When tetragonal lead holmium telluride (PbHo5Te4) (I4/m) is calculated with r²SCAN+rVV10, the mass per unit volume is 8.97 g/cc, the decomposition energy ΔE_d (compound minus competing phases) is 8 meV/atom and the density of states at the Fermi level is 0.40 per eV per atom.